{"formula": "Ti2Ta3VC4", "sg": "No. 5", "xc": "r²SCAN+SOC", "density of states within about 0.4 eV of the Fermi level [states/eV per atom]": 0.433, "energy of mixing from TiTa2C2 and TiV2C2 in the Immm structure [meV/atom]": 16.87}
{"formula": "HfMoN2", "sg": "No. 174", "xc": "LDA", "density of states within about 0.4 eV of the Fermi level [states/eV per atom]": 0.208}
{"formula": "Hf5TiFe4Ni2", "sg": "No. 139", "xc": "PBEsol", "density of states within about 0.4 eV of the Fermi level [states/eV per atom]": 0.757, "shear modulus (Hill average) [GPa]": 63.36, "Young's modulus (Hill average) [GPa]": 170.2, "highest zone-centre vibration of the computed cell [cm⁻¹]": 258.6, "energy of mixing from Hf3Fe2Ni and Ti3Fe2Ni in the P4/mmm structure [meV/atom]": 9.580, "Poisson's ratio (Hill average)": 0.343}
{"formula": "TaNb3Mn2", "sg": "No. 42", "xc": "HSE06", "density of states within about 0.4 eV of the Fermi level [states/eV per atom]": 0.734, "spin polarisation near the Fermi level [%]": -3.58, "shear modulus (Hill average) [GPa]": 50.65, "Young's modulus (Hill average) [GPa]": 135.2, "highest zone-centre vibration of the computed cell [cm⁻¹]": 321.6, "largest spin moment on one atom [μB]": 3.273}
{"formula": "Co4Ir2Ni3", "sg": "No. 12", "xc": "r²SCAN", "density of states within about 0.4 eV of the Fermi level [states/eV per atom]": 0.962, "spin polarisation near the Fermi level [%]": -57.76, "highest zone-centre vibration of the computed cell [cm⁻¹]": 265.2, "largest spin moment on one atom [μB]": 1.994, "energy of mixing from Ir2Ni and Co2Ni in the P-3m1 structure [meV/atom]": 9.710}
{"formula": "Nb3CuAg", "sg": "I4mm", "xc": "HSE06", "density of states within about 0.4 eV of the Fermi level [states/eV per atom]": 0.465, "energy of mixing from Nb3Cu2 and Nb3Ag2 in the I4/mmm structure [meV/atom]": 6.708}
{"formula": "Zr2TaRu6In3", "sg": "Cmmm", "xc": "HSE06", "density of states within about 0.4 eV of the Fermi level [states/eV per atom]": 0.306}
{"formula": "PtTe5", "sg": "No. 2", "xc": "PBEsol", "density of states within about 0.4 eV of the Fermi level [states/eV per atom]": 0.436}
{"formula": "TiMo3S6Te2", "sg": "No. 156", "case": "(0001) biaxial strain, ε = -1.5%", "xc": "HSE06+D3(BJ)", "density of states within about 0.4 eV of the Fermi level [states/eV per atom]": 0.096, "energy relative to the unstrained cell [meV/atom]": 7.077, "mean in-plane stress, positive in tension [GPa]": -4.218}
{"formula": "HfZr5Rh4Cu2", "sg": "No. 107", "xc": "r²SCAN", "density of states within about 0.4 eV of the Fermi level [states/eV per atom]": 0.787}
{"formula": "Au3CuAg2", "sg": "No. 12", "xc": "HSE06", "density of states within about 0.4 eV of the Fermi level [states/eV per atom]": 0.217, "energy of mixing from AuCu and AuAg in the P4/mmm structure [meV/atom]": 23.87}
{"formula": "La3Y3Mg2InAl3", "sg": "No. 44", "xc": "r²SCAN", "density of states within about 0.4 eV of the Fermi level [states/eV per atom]": 0.572, "highest zone-centre vibration of the computed cell [cm⁻¹]": 226.7, "energy of mixing from LaYInAl and LaYMgAl in the F-43m structure [meV/atom]": -5.519}
{"formula": "InSnBi", "sg": "No. 216", "xc": "HSE06", "remark": "doubtful", "density of states within about 0.4 eV of the Fermi level [states/eV per atom]": 0.372}
{"formula": "Pd5Zn", "sg": "No. 12", "xc": "HSE06", "density of states within about 0.4 eV of the Fermi level [states/eV per atom]": 0.792}
{"formula": "Cu3Ni3Sn2", "sg": "No. 69", "xc": "vdW-DF2", "density of states within about 0.4 eV of the Fermi level [states/eV per atom]": 0.592}
{"formula": "RuAu", "sg": "Fddd", "xc": "r²SCAN", "density of states within about 0.4 eV of the Fermi level [states/eV per atom]": 1.038, "highest zone-centre vibration of the computed cell [cm⁻¹]": 210.1}
{"formula": "ZrCuNi3Ga", "sg": "No. 160", "xc": "r²SCAN+rVV10", "density of states within about 0.4 eV of the Fermi level [states/eV per atom]": 0.679}
{"formula": "AlB2-type TiB2", "xc": "r²SCAN+SOC", "density of states within about 0.4 eV of the Fermi level [states/eV per atom]": 0.135}
{"formula": "Cu2ZrTe3", "sg": "No. 12", "case": "P = 2 GPa", "xc": "PBEsol", "density of states within about 0.4 eV of the Fermi level [states/eV per atom]": 0.168}
{"formula": "rock-salt InP", "sg": "Fm-3m", "xc": "PBEsol", "density of states within about 0.4 eV of the Fermi level [states/eV per atom]": 0.497}
{"formula": "Nb3WO8", "sg": "No. 221", "case": "+1.6% [111] uniaxial strain", "xc": "r²SCAN", "density of states within about 0.4 eV of the Fermi level [states/eV per atom]": 1.089, "energy relative to the unstrained cell [meV/atom]": 0.929, "uniaxial stress, positive in tension [GPa]": 2.387}
{"formula": "Ti6Ga2BC", "sg": "No. 12", "xc": "r²SCAN", "density of states within about 0.4 eV of the Fermi level [states/eV per atom]": 0.635, "highest zone-centre vibration of the computed cell [cm⁻¹]": 631.9, "energy of mixing from Ti3GaC and Ti3GaB in the Cmcm structure [meV/atom]": 1.493}
{"formula": "TaVSn2", "sg": "No. 107", "xc": "rVV10", "density of states within about 0.4 eV of the Fermi level [states/eV per atom]": 0.823}
{"formula": "Mn3ZnO4", "sg": "No. 215", "xc": "LDA", "remark": "not the ground state", "density of states within about 0.4 eV of the Fermi level [states/eV per atom]": 0.388, "spin polarisation near the Fermi level [%]": 7.32, "largest spin moment on one atom [μB]": 4.315, "energy of mixing from ZnO and MnO in the F-43m structure [meV/atom]": 34.37}